With LAK on r²SCAN geometries, we obtain for a Ga atom (bonded to 5 O; 2.92 Å from the defect) at interstitial H (charge -1; as H on metal; nearest metals In at 1.8 Å, In at 1.9 Å, Ga at 2.9 Å, Ga at 3.0 Å and Ga at 3.1 Å) in a-In–Ga–Zn–O with cation ratio In:Ga:Zn = 3:2:1 (remark: such values missed their lab check; a learned potential made the glass; usually not the lowest form at this charge; includes a lasting rearrangement of the glass) a ⁷¹Ga quadrupole coupling C_Q (eQV_zz/h) of -8.1 MHz.

Calculations on a Ga atom (neighbours O at 1.86, 1.87, 2.00 and 2.03 Å; H at 1.65 Å; nearest metal In at 3.05 Å; 1.65 Å from the defect) at an O vacancy holding one H (charge +1; as H on metal; the missing O was bonded to 1 In and 2 Ga; nearest metals Ga at 1.9 Å, In at 2.2 Å, Ga at 2.4 Å, Ga at 2.9 Å and Ga at 3.5 Å) in amorphous In-Ga oxide (In:Ga = 1:1) with HSE06 on r²SCAN geometries (remark: such values missed their lab check; a learned potential made the glass) yield a ⁷¹Ga quadrupole coupling C_Q (eQV_zz/h) of 19.9 MHz and a quadrupolar asymmetry of 0.75.

With HSE06 on r²SCAN geometries, we obtain for a Ga atom (bonded to 5 O; 3.30 Å from the defect) at an O vacancy (charge +2; the missing O was bonded to 2 In and 1 Ga; nearest metals In at 2.1 Å, Ga at 2.2 Å, In at 2.5 Å, In at 2.9 Å and In at 3.1 Å) in amorphous In-Ga oxide (In:Ga = 1:2) (remark: such values missed their lab check; a learned potential made the glass; includes a lasting rearrangement of the glass) a ⁷¹Ga quadrupole coupling C_Q (eQV_zz/h) of 20.8 MHz.

With r2SCAN meta-GGA, we obtain for a Ga atom (bonded to 5 O; 2.27 Å from the defect) at interstitial H (charge +1; as a hydroxyl; nearest metals Zn at 2.2 Å, Ga at 2.3 Å, Zn at 2.4 Å, Zn at 2.6 Å and Ga at 2.6 Å) in a-GaZnO (Ga:Zn = 1:1) (remark: such values missed their lab check; a learned potential made the glass) a ⁷¹Ga quadrupole coupling C_Q (eQV_zz/h) of -10.4 MHz and a quadrupolar asymmetry of 0.72.

Calculations on a Ga atom (bonded to 4 O; to 5 O without the defect; 2.42 Å from the defect) at interstitial H (charge -1; as a hydroxyl; nearest metals Ga at 2.4 Å, In at 2.5 Å, In at 2.7 Å, In at 2.7 Å and In at 2.8 Å) in amorphous In-Ga oxide (In:Ga = 2:1) with LAK on r²SCAN geometries (remark: such values missed their lab check; a learned potential made the glass; metals trap two of the electrons, and in HSE06 such forms are almost never as stable as charge +1) yield a ⁷¹Ga quadrupole coupling C_Q (eQV_zz/h) of 21.3 MHz.

Calculations on a Ga atom (bonded to 4 O; 3.47 Å from the defect) at interstitial H (charge -1; as a hydroxyl; nearest metals Ga at 2.5 Å, Ga at 2.8 Å, Ga at 2.8 Å, Ga at 2.8 Å and Zn at 3.2 Å) in a-GaZnO (Ga:Zn = 5:1) with HSE06 on r²SCAN geometries (remark: such values missed their lab check; a learned potential made the glass; metals trap two of the electrons) yield a ⁷¹Ga quadrupole coupling C_Q (eQV_zz/h) of 25.1 MHz.

Calculations on a Ga atom (bonded to 6 O; to 5 O without the defect; 2.45 Å from the defect) at interstitial H (charge +1; as a hydroxyl; nearest metals Ga at 2.4 Å, In at 2.6 Å, In at 2.7 Å, Zn at 2.8 Å and In at 3.0 Å) in a-In–Ga–Zn–O with cation ratio In:Ga:Zn = 3:1:1 with HSE06 on r²SCAN geometries (remark: such values missed their lab check; a learned potential made the glass) yield a ⁷¹Ga quadrupole coupling C_Q (eQV_zz/h) of -19.9 MHz.

Calculations on a Ga atom (bonded to 4 O; to 5 O without the defect; 3.47 Å from the defect) at an O vacancy holding one H (charge -1; as H on metal; the missing O was bonded to 3 In and 1 Zn; nearest metals In at 2.1 Å, In at 2.1 Å, In at 2.4 Å, Zn at 2.4 Å and Zn at 3.0 Å) in amorphous InGaZnO4 with r2SCAN meta-GGA (remark: such values missed their lab check; a learned potential made the glass; it may ionize in a larger cell; metals trap two of the electrons, and in HSE06 such forms are almost never as stable as charge +1) yield a ⁷¹Ga quadrupole coupling C_Q (eQV_zz/h) of -24.4 MHz and a quadrupolar asymmetry of 0.75.

With LAK on r²SCAN geometries, we obtain for a Ga atom (bonded to 4 O; 3.00 Å from the defect) at interstitial H (charge +1; as a hydroxyl; nearest metals Ga at 2.3 Å, Ga at 2.5 Å, In at 2.5 Å, Ga at 2.6 Å and Ga at 3.0 Å) in a-InGaO (In:Ga = 1:5) (remark: such values missed their lab check; a learned potential made the glass) a ⁷¹Ga quadrupole coupling C_Q (eQV_zz/h) of 17.3 MHz.

With HSE06 on r²SCAN geometries, we obtain for a Ga atom (bonded to 4 O; 3.90 Å from the defect) at an O vacancy (charge 0; the missing O was bonded to 2 Ga and 1 Zn; nearest metals Ga at 1.4 Å, Zn at 1.7 Å, Ga at 1.8 Å, Zn at 3.3 Å and Ga at 3.5 Å) in a-GaZnO (Ga:Zn = 2:1) (remark: such values missed their lab check; a learned potential made the glass) a ⁷¹Ga quadrupole coupling C_Q (eQV_zz/h) of -18.1 MHz.

Calculations on a Ga atom (bonded to 5 O; to 6 O without the defect; 2.40 Å from the defect) at an O vacancy (charge +2; the missing O was bonded to 1 In, 2 Ga and 1 Zn; nearest metals Ga at 1.9 Å, Zn at 2.2 Å, In at 2.3 Å, Ga at 2.4 Å and Ga at 3.5 Å) in a-In–Ga–Zn–O with cation ratio In:Ga:Zn = 1:4:1 with r2SCAN meta-GGA (remark: such values missed their lab check; a learned potential made the glass; includes a lasting rearrangement of the glass) yield a ⁷¹Ga quadrupole coupling C_Q (eQV_zz/h) of 16.1 MHz and a quadrupolar asymmetry of 0.76.

With HSE06 on r²SCAN geometries, we obtain for a Ga atom (bonded to 5 O; 2.30 Å from the defect) at interstitial H (charge +1; as a hydroxyl; nearest metals Zn at 2.3 Å, Ga at 2.3 Å, Zn at 2.8 Å, Ga at 2.9 Å and Ga at 3.0 Å) in a-In–Ga–Zn–O with cation ratio In:Ga:Zn = 1:3:2 (remark: such values missed their lab check; a learned potential made the glass; includes a lasting rearrangement of the glass) a ⁷¹Ga quadrupole coupling C_Q (eQV_zz/h) of -24.1 MHz.

Calculations on a Ga atom (bonded to 4 O; 3.73 Å from the defect) at interstitial H (charge -1; as H on metal; nearest metals Zn at 1.7 Å, Zn at 1.8 Å, Zn at 2.8 Å, Zn at 3.3 Å and Zn at 3.4 Å) in a-GaZnO (Ga:Zn = 1:5) with HSE06 on r²SCAN geometries (remark: such values missed their lab check; a learned potential made the glass; usually not the lowest form at this charge; the sign means little, as η is near 1) yield a ⁷¹Ga quadrupole coupling C_Q (eQV_zz/h) of -10.3 MHz.

With LAK on r²SCAN geometries, we obtain for a Ga atom (bonded to 4 O at 1.80 to 1.92 Å) (the higher in coupling of 2 such) in amorphous In-Ga-Zn oxide (In:Ga:Zn = 1:2:1) (defect-free, quenched sample 5) (remark: such values missed their lab check; a learned potential made the glass) a ⁷¹Ga quadrupole coupling C_Q (eQV_zz/h) of 22.6 MHz.

With r2SCAN meta-GGA, we obtain for a Ga atom (bonded to 4 O; 3.15 Å from the defect) at an O vacancy (charge +2; the missing O was bonded to 2 Ga; nearest metals Ga at 2.5 Å, Ga at 2.9 Å, Ga at 3.2 Å, Ga at 3.4 Å and Ga at 3.6 Å) in a-Ga2O3 (remark: such values missed their lab check; a learned potential made the glass; includes a lasting rearrangement of the glass) a ⁷¹Ga quadrupole coupling C_Q (eQV_zz/h) of 24.8 MHz and a quadrupolar asymmetry of 0.84.

With r²SCAN with semicore states, we obtain for a Ga atom (bonded to 4 O at 1.82 to 1.89 Å) (the higher in coupling of 2 such) in a-In–Ga–Zn–O with cation ratio In:Ga:Zn = 4:1:1 (defect-free, melt-quenched sample 7) (remark: such values missed their lab check; a learned potential made the glass) a ⁷¹Ga quadrupole coupling C_Q (eQV_zz/h) of 14.9 MHz.

Calculations on a Ga atom (neighbours O at 1.81, 1.84, 1.89 and 1.96 Å; nearest metal Zn at 2.78 Å; 2.93 Å from the defect) at interstitial H (charge +1; as a hydroxyl; nearest metals Ga at 2.4 Å, Zn at 2.5 Å, Zn at 2.6 Å, Zn at 2.8 Å and Ga at 2.9 Å) in amorphous Ga-Zn oxide (Ga:Zn = 1:2) with r2SCAN meta-GGA (remark: such values missed their lab check; a learned potential made the glass; includes a lasting rearrangement of the glass) yield a ⁷¹Ga quadrupole coupling C_Q (eQV_zz/h) of 36.9 MHz and a quadrupolar asymmetry of 0.20.